With PBE0-D3(BJ)/SMD//B3LYP-D4 with 12 explicit outer waters, we obtain for the aqueous equilibrium [Hf(C2H3O2)2(OH)2(H2O)2] ⇌ [Hf(C2H3O2)2(OH)3(H2O)]⁻ + H⁺ (ligand, in any protonation state: acetate) (remark: the same calculation in ωB97M-V/SMD missed its lab check; the method's mean absolute error on like measurements is 2.2 log units) a negative base-10 logarithm of the acid dissociation constant at 25 °C of 4.5.
Calculations on Si_i in zinc-blende ZnS (F-43m) (lowest-energy structure on the migration pathway) with HSE (remark: a rival form or path lies close; not checked against measurements) yield a lowest eigenvalue of the elastic dipole tensor in charge state 0 (positive for lattice expansion) of 11.5 eV, a middle principal value of the elastic dipole tensor Pij at q = 0 (positive = expands the crystal) of 13.6 eV and a maximum eigenvalue of the elastic dipole tensor Pij for q = 0 (positive = expansive) of 15.3 eV.
With LAK on r2SCAN geometries, we obtain for an O atom (bonded to 1 In and 3 Zn; 3.14 Å from the defect) at an O vacancy holding two H (charge +2; as one H on metal and a hydroxyl; the missing O was bonded to 4 Zn; nearest metals Zn at 1.9 Å, Zn at 1.9 Å, Zn at 2.1 Å, Zn at 3.2 Å and Zn at 3.4 Å) in amorphous indium-zinc oxide (1:3 In:Zn) (remark: such values missed their lab check; a learned potential made the glass) a ¹⁷O quadrupolar coupling constant C_Q of -2.84 MHz.
With RPBE//r2SCAN+rVV10, we obtain for the reaction O(surface) + 2 HBr(g) → 2 Br(surface) + H2O(g) on clean rutile GeO2(110) surface after O → 2 Br exchange at 3.7 O sites per nm² (1.07 nm² surface cell) (remark: not checked against measurements; a rebuilt layer, which a real surface needn't reach; sensitive to the slab's thickness; this coverage is unstable against its neighbours, or a lower structure was missed) a mean energy of reaction for building up this coverage from zero of -0.15 eV and an average reaction energy from 2.8 per nm² to this coverage of -0.22 eV.
With RPBE, we obtain for H2 adsorbate on the Ti-terminated face of bare TiN(111) (undissociated, 1.08 molecules/nm²) (remark: the slab's magnetism is unchecked; at best metastable, as a reacted form is lower in r2SCAN+rVV10) a min. d(H–Ti), adsorbate H to surface Ti of 1.92 Å.
Calculations on Hf dissolved in dinickel silicide (Ni2Si) (Pnma) (Δμi ≤ 0 and vacancy E_f ≥ 0 as the only bounds on the rich limits, no limits from other compounds) with optB86b-vdW on r2SCAN geometries (remark: the same calculation in r2SCAN missed its lab check) yield an equilibrium activation energy for diffusion by the Ni vacancy mechanism, relative to its most stable site (Ni-rich limit) of 4.16 eV and an equilibrium activation energy for diffusion by the Ni vacancy mechanism, relative to its most stable site (Si-rich limit) of 1.82 eV.
Calculations on ruthenocene adsorbed on clean RuAl(110) (undissociated, 1.00 molecules/nm²) with r2SCAN+rVV10 (remark: partly dissociated, with a bond stretched by over 18%; at best metastable, as a reacted form is lower in r2SCAN+rVV10) yield a net QTAIM charge of the adsorbate of -1.55 e.
With PBEsol on rescaled r2SCAN geometries, we obtain for a free-standing 2.34 nm thick (110) film of AuAl2 (Fm-3m) (11 atomic layers, 300 K, current along [001]) (remark: not checked against measurements) a G_ball/W of 16.6 G₀/nm, a ballistic conductance per unit area of 0.552 ×10¹⁵ S/m², a Sharvin conductance per unit area relative to the bulk value of 0.744 and a conductivity normalised by its bulk value at the same constant τ of 0.513.
With r2SCAN+rVV10, we obtain for the band of the antisymmetric Ga-N stretch of N bonded to three Ga and Hf (mixed with the skeletal bend at Ga bonded to four N; the 3rd highest in wavenumber of 3 such; 3 modes per cell) at the reacting site after the step Hf(NMe2)4 → Hf(NMe2)3* + NMe2* on GaN(10-10), clean surface (cell area 1.0 nm²) (remark: the product may have lower forms) a harmonic frequency ω of the band's lowest-frequency mode of 487 cm⁻¹, a harmonic wavenumber of the highest mode in the band of 499 cm⁻¹, a harmonic infrared absorption frequency for surface-normal polarisation of 490 cm⁻¹ and a harmonic wavenumber for an electric field parallel to the surface of 496 cm⁻¹.
Calculations on O_i in amorphous In2O3 (Fermi energy at EC, chemical potential set by ½O2) with HSE (remark: a learned potential made the glass; not checked against measurements, and a related check on crystals missed) yield a std. dev. of formation energy over sites, q = -2 of 0.32 eV.
Calculations on the O PKA in indium gallium zinc oxide (InGaZnO4) (Ga/Zn-ordered layered cell with b shortest and c longest, coordinated by 2 Ga and 2 Zn, 182-atom cell, 0 K, kick direction [1 -0.3 -0.75], 42° off the closest bond direction, missing the O atom 2.6 Å downrange by 0.3 Å, one MD trajectory at 24.8 eV recoil energy) with r2SCAN molecular dynamics (remark: may be off, as a trajectory didn't conserve energy well) yield a distance between the recoiling atom and its original site 311.69 fs into the recoil of 0.23 Å and a distance between the recoiling atom and its original site 469.18 fs into the recoil of 0.22 Å.
With rev-vdW-DF2, we obtain for the band of the antisymmetric W-F stretch of F bonded to Ru and W (one mode per cell) at the reacting site after the step WF5* → WF4* + F* (earlier: WF6 dissociates at its bond to F) on bare Ru(0001) surface (cell area 1.0 nm²) (remark: such values missed their lab check in r2SCAN+rVV10; the product may have lower forms) a ν̃_harm of 498 cm⁻¹.
With PBEsol ΔSCF on r2SCAN+rVV10 geometries, we obtain for a surface Zr atom (bonded to 6 O, and to N of the adsorbate; 1.3 Å below the adsorbate-free surface's top heavy atom) beside intact adsorbed NMe3 on bare monoclinic ZrO2(-111) (coverage 0.75 per nm²) (remark: its lab check passed, but had no case like this; its calibration, in a metal, may not carry over; less sure for a transition metal in a compound) a Zr 3d5/2 binding energy (referenced to the vacuum level of the adsorbate-free surface, calibrated to one measured line) of 186.39 eV.
With PBEsol on r2SCAN+rVV10 geometries, we obtain for an orthorhombic (Pca2_1) ZrO2(001) ferroelectric capacitor with W(110) electrodes at zero bias (8 cation planes thick, bcc W strained to fit the film, abrupt single-domain model, polarization counted from cubic fluorite, with 1/2 O added and 1/2 H added for each outermost cation at its top interface, polarized away from the top interface) (remark: the same calculation in HSE06 missed its lab check) an EC − EF at the interface that the polarisation points away from of 1.17 eV, an electron injection barrier at the electrode to which the polarization points of 1.61 eV, a hole Schottky barrier height with polarization pointing away from the interface of 2.67 eV and a p-type SBH (polarization into the interface) of 2.22 eV.
With DFT-LDA, we obtain for wurtzite AlN with Zr on 6.25% of the cation sites and compensating vacancies on 2.08% of the cation sites ((0001) film at +1% biaxial strain, one quasi-random Al44Zr3N48 cell, lowest unconstrained path found for polarization reversal in 48 formula units) (remark: not checked against measurements) an energy barrier to polarisation reversal, ΔEb of 74.7 meV per formula unit.
Calculations on Ho-substituted m-phase ZrO2 (P21/c) with a Ho cation fraction of 6.25% and a compensating O-vacancy fraction of 1.56% (fully relaxed, single Zr30Ho2O63 SQS) with r2SCAN+rVV10 yield a mean static k value at fixed strain of 19.3, a minimum principal value of the static relative permittivity tensor at fixed strain of 16.3, an intermediate principal low-frequency dielectric constant at constant strain, ionic plus electronic of 20.0 and a largest principal static relative permittivity ε^S of 21.6.
Calculations on gaseous MgHCl (name: chlorohydridomagnesium) with binary-encounter-Bethe (BEB) theory on G0W0 levels//ωB97X-D3(BJ) (remark: not checked against measurements) yield an electron energy E_max at peak ionization cross section of 58 eV.
Calculations on Ga-site vanadium in ordered Ga0.75Al0.25P (P-43m) (ordered alloy) with DD-RSH-CAM yield a shortest V–P separation, defect charge 0 of 2.39 Å, a magnitude of the V displacement from its lattice site for defect charge 0 of 0.01 Å, a shortest V–P separation, defect charge -1 of 2.43 Å and a magnitude of the V displacement from its lattice site for defect charge -1 of 0.15 Å.
Calculations on O vacancy decorated with 2 F atoms near the amorphous La2O3/amorphous SiO2 interface (distance from interface 1 into the amorphous La2O3: 0.5 Å) with HSE (remark: one site in one model; shallow levels aren't counted) yield a stable charge state q at EF = EV (amorphous La2O3) of 0.00 e and a q at EF = E_CBM of amorphous La2O3 of -2 e.
Calculations on a Cl atom (bonded to Nb; Cl-Nb 2.44 Å) of intact adsorbed NbCl5 on bare α-Al2O3(0001) (coverage 0.73 per nm²) with r2SCAN+rVV10 (remark: at best metastable, as a reacted form is lower) yield a height h above the top non-H atom of the adsorbate-free slab of 4.1 Å.
With HSE06 ΔSCF, we obtain for a Si atom (bonded to 3 O at 1.62 to 1.65 Å and 1 Si at 2.43 Å; 1.4 Å from the defect's centre; 4.4 Å into the amorphous SiO2 from the interface) at an O vacancy (charge 0; 3.4 Å into the amorphous SiO2 from the interface) in a stack of Si(110)–SiO2 interface (remark: atoms' shifts narrowly missed their lab check; one small model of the interface; the frozen core made Si's shifts 12% too large in test molecules; includes this model's interface dipole) a Si 2p XPS chemical shift from the mean binding energy inside the defect-free silicon of 3.22 eV.
With harmonic transition-state theory on RPBE//rev-vdW-DF2, we obtain for the step in which adsorbed NiCl2 and adsorbed Al react to give adsorbed AlCl and adsorbed NiCl on Ni(111) (remark: the saddle is only one stage's, and another may be higher; a lower minimum lies just before the saddle; DFT didn't follow the whole path) a 200 °C forward rate constant per site at unit coverages, log10(k/s⁻¹) of 13.0, a 300 °C forward rate constant per site at unit coverages, log10(k/s⁻¹) of 13.1 and a 400 °C forward rate constant per site at unit coverages, log10(k/s⁻¹) of 13.1.
Calculations on a Ga atom (bonded to 5 O at 1.87 to 2.08 Å) in amorphous indium-gallium oxide (1:5 In:Ga) (pristine structure from quench run 5) with r2SCAN with semicore states (remark: such values missed their lab check; a learned potential made the glass; the sign means little, as η is near 1) yield a C_Q (e²qQ/h) of ⁷¹Ga of 5.9 MHz.
Calculations on the reaction Ir(MeCp)(cod)* + O* → Ir(cyclo[CH2CH2CHCHCH2CHCHCH])(MeCp)* + OH* on Ir(100) (cod: 1,5-cyclooctadiene) with optB88-vdW//rev-vdW-DF2 (remark: the same calculation in rev-vdW-DF2 missed its lab check) yield an ETS − EIS, with the reactants adsorbed separately as the initial state of 1.06 eV.